Crystal, Space group, System, Theory, Remark, Result
Mo, No. 229, "freestanding 1.1-nm-thick (100)-oriented thin film, 7-monolayer film, J ∥ [011], 300 K", RPBE on rescaled r2SCAN geometries, not checked against measurements; functionals differ widely on its moments, ballistic electrical conductance per unit transverse length 14.8 G₀/nm; specific ballistic conductance Gb/A 1.04 ×10¹⁵ S/m²; bulk-normalized ballistic conductance per area 0.887; fraction of bulk conductivity at the same constant scattering time 0.442
Cu, No. 225, "freestanding 1.24-nm-thick (111)-oriented thin film, 6-monolayer film, J ∥ [10-1], 300 K", DFT (r2SCAN), not checked against measurements, Sharvin conductance per width GSh/W at a Fermi-level offset of -0.2 eV 18.7 G₀/nm; Sharvin conductance per width GSh/W at a Fermi-level offset of -0.1 eV 19.0 G₀/nm; Sharvin conductance per width GSh/W at a Fermi-level offset of +0.1 eV 19.6 G₀/nm; Sharvin conductance per width GSh/W at a Fermi-level offset of +0.2 eV 20.0 G₀/nm